Calculated properties

Crystal; Method; Remark; lg(k∞/s⁻¹) at T = 200 °C; lg(k∞/s⁻¹) at T = 300 °C; lg(k∞/s⁻¹) at T = 400 °C
gas-phase reaction Ru(EtCp)Et(CO)2 → Ru(EtCp)H(CO)2 + C2H4; transition-state theory on PBE0-D3(BJ); not checked against measurements; -8.6; -4.7; -1.9
gas-phase reaction Mg(NEt2)2 → MgH(NEt2) + EtN=CHMe; transition-state theory on CCSD(T)//PBE0-D3(BJ); "not checked against measurements; the saddle lies below the separated products"; -1.1; 1.5; 3.3
the gas-phase reaction SeH(NHMe) → Se + MeNH2; transition-state theory on ωB97M-V//PBE0-D3(BJ); "not checked against measurements; the products need a change of spin"; -3.6; -0.7; 1.4
gas-phase reaction SbH2(nPr) → SbH3 + propene; transition-state theory on PBE0-D3(BJ); not checked against measurements; -12.4; -7.8; -4.6
the gas-phase reaction PH2(NEt2) → PH + HNEt2; transition-state theory on ωB97M-V//PBE0-D3(BJ); "not checked against measurements; the products need a change of spin"; -10.6; -6.4; -3.5
gas-phase reaction BiH2Et → BiH + C2H6; transition-state theory on ωB97M(2)//PBE0-D3(BJ); "not checked against measurements; a structure keeps a stray imaginary mode; the products need a change of spin"; -2.9; -0.1; 2.0
the gas-phase reaction ZnCl(NHEt) → ZnCl(NH2) + C2H4; transition-state theory on PBE0-D3(BJ); not checked against measurements; -15.6; -10.5; -7.0
gas-phase reaction InCl2(OEt) → InHCl2 + MeCHO; transition-state theory on CCSD(T)//PBE0-D3(BJ); not checked against measurements; -0.7; 1.7; 3.5
gas-phase reaction Pb(OEt)2 → PbH(OEt) + MeCHO; transition-state theory on r2SCAN-D4//PBE0-D3(BJ); "not checked against measurements; the saddle lies below the separated products"; 1.8; 3.8; 5.3
gas-phase reaction Zr(NiPr2)(OMe)3 → Zr(NHiPr)(OMe)3 + propene; transition-state theory on PBE0-D3(BJ); not checked against measurements; -17.2; -12.0; -8.2
the gas-phase reaction GaMe2(NHiPr) → GaMe2(NH2) + propene; transition-state theory on r2SCAN-D4//PBE0-D3(BJ); not checked against measurements; -18.0; -12.5; -8.6
gas-phase reaction CdH2 → Cd + H2; transition-state theory on PBE0-D3(BJ)//ωB97M-V; not checked against measurements; -17.9; -12.2; -8.2